H-terminated Ge(110), reaction GaCH3(g) + H* → GaH(CH3)* (insertion in a surface bond) at a surface Ge atom, A = 1.36 nm² per surface cell; r²SCAN+rVV10; zero-point vibrational energy (ZPVE) correction to the barrier height, measured from the adsorbed state: 0.01 eV; ZPE correction to the transition state energy, referenced to the separated reactants: 0.03 eV; ZPE correction to the adsorption energy of the unreacted adsorbed state: 0.02 eV; zero-point energy correction to the reaction energy from the separated reactants to the product: 0.08 eV
(0001) surface of β-Si3N4 terminated by NH2 (6.0 nm⁻²) and NH (6.0 nm⁻²), etch step (*N)2(*NH)HfF + HF(g) → (*N)2HfF2···*NH2 (HF adding across the Hf-N back bond (to *NH); Hf in place of the reacting Si atom; the site also has a dative bond to *NH), simulation cell of 1.50 nm²; r²SCAN+rVV10; ZPE correction to Ea (adsorbed state → TS): 0.02 eV; zero-point energy correction to the TS energy with respect to the isolated reactants: 0.06 eV; zero-point energy correction to the adsorption energy prior to reaction: 0.04 eV; ZPE correction to the reaction energy (separated reactants → product): 0.16 eV